DFT results

Crystal	Symmetry	Case	Functional	Theoretical bandgap [eV]
(100) tetragonal PtIrTiMg surface	I-4m2	d_slab = 6.2 Å	DFT-r2SCAN	0.0
TaCrAlC	P-6m2	(11-20) surface, 6.0 Å film	HSE12s	0.0
ScHfIr2	P4/mmm	(110) surface, 6.6 Å film	r2SCAN+SOC	0.0
orthorhombic NbTi2ScC4	Imma	-	r2SCAN+rVV10	0.0
Sc2Se2Te	Cm	-	TM	0.5
(001) orthorhombic magnesium tetraboride surface	Pnma	d_slab = 14.8 Å	HSE12s	0.0
orthorhombic La12AlLu2YO4	Pmm2	-	HSE12s	0.0
monoclinic AlTlLi2S4	C2	-	B1WC	3.2
tetragonal Cd2SPo	I-42d	-	DFT-HSE06	0.8
MgCd3S3Se	P3m1	-	DFT-HSE06	2.0
KCdIrCl6	C2	-	EV93	2.4
(0001) rhombohedral Mo5Ta2 surface	R-3m	d_slab = 19.3 Å	DFT-HSE06	0.0